Computed values

Q: What does dielectric-dependent range-separated hybrid r2SCAN give for the cross-layer F_SV_S complex in suspended monolayer 2H-WS2?
A: The favoured charge state q for EF in the middle of the gap is 0.00 e, the highest thermodynamically stable charge state is 1 e and the minimum stable defect charge q_min is -1 e.

Q: What does dielectric-dependent range-separated hybrid r2SCAN give for free-standing puckered SnS ML with Se at one S site?
A: The favoured charge state q for EF in the middle of the gap is 0.00 e and the q of the only stable charge state is 0.00 e.